Simulation summary

compound; space group; case; theory; remark; result
gas-phase ion-pair formation e⁻ + AlHEt2 → AlEt2⁺ + H⁻ + e⁻; -; -; r²SCAN-D4//ωB97X-D3(BJ); not checked against measurements; 0 K thermochemical limit for the reaction 8.90 eV
amorphous In-Ga mixed oxide with a molar In-to-Ga ratio of 2:1; -; "O atom (bonded to 2 In and 1 Ga; 3.05 Å from the defect) at an O vacancy (charge 0; the missing O was bonded to 2 In and 1 Ga; nearest metals In at 1.7 Å, In at 1.7 Å, Ga at 2.6 Å, Ga at 3.1 Å and Ga at 3.3 Å)"; r2SCAN; "such values missed their lab check; a learned potential made the glass; it may ionize in a larger cell"; "C_Q(¹⁷O) 5.93 MHz; electric-field-gradient (EFG) asymmetry η 0.25"
gas-phase dissociative electron attachment e⁻ + SnH(OMe)2 → SnH(OMe)⁻ + OCH3; -; -; r²SCAN-D4//ωB97X-D3(BJ); not checked against measurements; 0 K thermochemical limit for the reaction 0.75 eV
AlBrCl2 on Al-terminated Al3Ta(110); -; -; optB88-vdW//rev-vdW-DF2; the same calculation in rev-vdW-DF2 missed its lab check on binding energies; "adsorption Gibbs free energy ΔG_ads(T, p) at T = 200 °C and p = 10 Pa, harmonic approximation -1.02 eV; adsorption Gibbs free energy ΔG_ads(T, p) at T = 300 °C and p = 10 Pa, harmonic approximation -0.75 eV; adsorption Gibbs free energy ΔG_ads(T, p) at T = 400 °C and p = 10 Pa, harmonic approximation -0.49 eV"
gas-phase dipolar dissociation e⁻ + Au(OH) → Au⁺ + OH⁻ + e⁻; -; -; ωB97M-V//ωB97X-D3(BJ); not checked against measurements; 0 K thermochemical limit for the reaction 9.52 eV
Σ17 (223)[1-10] symmetric tilt grain boundary in CsCl-type RuAl; -; -; r2SCAN; not checked against measurements; "grain boundary energy 1.55 J/m2; interfacial excess volume per unit area 0.33 angstrom"
Ca-doped monoclinic ZrO2 (P21/c) with Ca on 3.12% of cation sites and charge-compensating vacancies on 1.56% of O sites; -; clamped to the polar phase's (001) plane at +1% biaxial strain, in its own lowest orientation, one quasi-random Zr31CaO63 cell; r2SCAN; not checked against measurements; "mean static k value at fixed strain 20.8; out-of-plane static permittivity at fixed strain, long axis along the film normal and twofold axis in plane 17.4; average high-frequency dielectric constant ε∞ 4.81; minimum principal value of the static relative permittivity tensor at fixed strain 17.1; intermediate principal component of the static permittivity tensor (clamped) 22.6; highest principal static relative permittivity at constant strain 22.9"
diamond cubic Si; Fd-3m; In on Si's site next to a vacancy of Si, charge 0, spin 1/2, about C2h symmetry, nucleus: Si with 4 Si at 2.35 to 2.36 Å, 3.91 Å from the atom with the most spin, mean of 4 alike; HSE06; "sensitive to the k-mesh; the isotropic part lacks core polarization"; "²⁹Si HFC Axx (principal value of smallest magnitude) -6.91 MHz; middle principal silicon-29 HFC value by magnitude -7.22 MHz; largest-magnitude principal component of A(²⁹Si) -15.4 MHz"
HfZrO4; P-1; W on Hf's site, an ordered alloy, in the growth that favours it most, with chemical potentials relative to the elements of 0 eV for W and -5.11 eV for Hf; r²SCAN with HSE06 band edges; not checked against measurements; "defect formation energy ΔHD,q (q = +2, EF = EV) -5.41 eV; defect formation energy ΔHD,q (q = +1, EF = EV) -2.52 eV; defect formation energy ΔHD,q (q = 0, EF = EV) 0.87 eV; defect formation energy ΔHD,q (q = -1, EF = EV) 5.78 eV; defect formation energy ΔHD,q (q = -2, EF = EV) 10.93 eV; defect formation energy at mid-gap -0.03 eV"
zinc-blende aluminium arsenide; No. 216; Al-site Zn (Zn_{Al}), charge -1, no free-carrier scattering, 1e20 defects/cm³; r²SCAN + T-matrix and Boltzmann transport; this method missed its lab check on dopants that give free carriers; "average phonon-defect relaxation rate 1/τ at 0.5 THz, mass mismatch only 0.0042 ns⁻¹; average phonon-defect relaxation rate 1/τ at 1 THz, mass mismatch only 0.081 ns⁻¹; average phonon-defect relaxation rate 1/τ at 1.5 THz, mass mismatch only 0.58 ns⁻¹; average phonon-defect relaxation rate 1/τ at 2 THz, mass mismatch only 3.5 ns⁻¹; average phonon-defect relaxation rate 1/τ at 3 THz, mass mismatch only 20 ns⁻¹; average phonon-defect relaxation rate 1/τ at 4 THz, mass mismatch only 12 ns⁻¹"
gaseous WCl5(C2H4); -; name: pentachloro(ethylene)tungsten; ωB97M-V//ωB97X-D3(BJ); "not checked against measurements; far from the other functionals"; "first vertical ionization energy 8.77 eV; IP_ad 8.58 eV"
isolated Cu adatom on Cu(111) with 0.25 ML of Ta substituted into the surface layer; -; -; r²SCAN+rVV10; the added element's arrangement is assumed; "distance to the closest Cu atom at the energetically most favorable site 2.34 angstrom; zad − z_top(clean) at the lowest-energy site 1.46 angstrom; Bader charge at the lowest-energy site -0.09 e; adatom local spin magnetic moment, magnitude, by Hirshfeld analysis at the energetically most favourable site 0.00 Bohr magnetons"
the aqueous cleavage of the Si-O bond of Si(CH3)(OH)2-OSiH3 (a cluster model of a low-k organosilicate) by HF with HCl; -; 3 further explicit waters, etchant at 1 mol/L, its parts already together, associative path; ωB97M-V/SMD//B3LYP-D4; this method missed its lab check; Gibbs free energy of the product complex relative to the separated reactants at 25 °C 1.7 kJ/mol
ZrTi2O; No. 65; r2SCAN structure, axes c < a < b; PBEsol + Boltzmann transport with a constant mean free path; "the same calculation in r2SCAN missed its lab check; the mean Hall coefficient's sign depends on the scattering that is assumed"; "ordinary Hall effect (OHE) coefficient in a weak a-axis magnetic field at 295 K (negative for electrons) 0.384 ×10⁻¹⁰ m³/C; ordinary low-field Hall coefficient RH for B ∥ b at 295 K (negative for electrons) 1.31 ×10⁻¹⁰ m³/C; low-field ordinary RH (295 K, H ∥ c) -2.33 ×10⁻¹⁰ m³/C; 295 K ordinary Hall coeff. (low field, avg. over directions, − for electrons, + for holes) -0.210 ×10⁻¹⁰ m³/C"
C2H2 adsorbed on Mo/N-terminated β-Mo2N(001); -; -; rev-vdW-DF2; -; "closest C(ads)–Mo(surf) contact 2.10 angstrom; C–H bond distance in the adsorbate 1.11 angstrom; d(C–C) in the adsorbate 1.42 angstrom"
InGaZnO4; P2/m; interstitial N, with its cations ordered, in the lowest form on its migration path; r2SCAN; "a rival form or path lies close; not checked against measurements"; "Ω_rel for q = +3 with EF at the valence-band maximum 24.9 Å^3; relaxation volume in charge state +3 with the Fermi level at the conduction band minimum 34.3 Å^3"